Within DFT (r2SCAN), TiPd6Ag in P4/mmm is found to have a Ti 3d PDOS per atom integrated over occupied states of 2.6, a Ti 3d-band center vs. EF (occupied states) of -2.52 eV, a Pd 4d PDOS per atom integrated over occupied states of 9.3, a Pd 4d-band center vs. EF (occupied states) of -2.68 eV, an Ag 4d PDOS per atom integrated over occupied states of 9.8 and an Ag 4d-band center vs. EF (occupied states) of -4.25 eV.